According to r²SCAN, LiAgO in I4/mmm has a magnetic moment per atom of 0.00 μB/atom.